{"formula": "ScIn₃GaN₅(100)", "sg": "#44", "case": "5.2 Å thick film", "xc": "r2SCAN", "average nearest-neighbor distance [Å]": 2.037, "vertical distance between the film's topmost and bottommost nuclei [Å]": 3.622, "shortest interatomic contact [Å]": 1.914}
{"formula": "TaCo₂B₄(001)", "sg": "#71", "case": "12.4 Å thick film", "xc": "r2SCAN+rVV10", "density of states N(E) averaged over approximately EF ± 0.2 eV [states/eV per atom]": 0.445}
{"formula": "ScZrS", "sg": "#129", "xc": "MACE-MPA-0 (machine-learned potential)", "minimum optical phonon frequency ω_min at the Γ point (imaginary modes negative) [cm-1]": 90.01}
{"formula": "NbWS₃Se", "sg": "#11", "case": "nanosheet, 1L", "xc": "HSE06+D3(BJ)", "remark": "doubtful", "WF [eV]": 6.1}
{"formula": "Ni₃Si₄(001)", "sg": "#12", "case": "13.5 Å thick film", "xc": "LDA", "density of states N(E) averaged over approximately EF ± 0.2 eV [states/eV per atom]": 0.331}
{"formula": "CaRh₃Ga₂", "sg": "#191", "case": "Zn dopant on a Ga site, 1/12 substitution", "xc": "PBEsol", "ΔE_sub [eV]": 0.9}
{"formula": "TlHF₂", "sg": "#140", "xc": "PBEsol", "θD from the mean sound velocity [K]": 149.8}
{"formula": "WNi₂(110)", "sg": "#71", "case": "10.6 Å thick film", "xc": "r2SCAN", "WF [eV]": 5.1}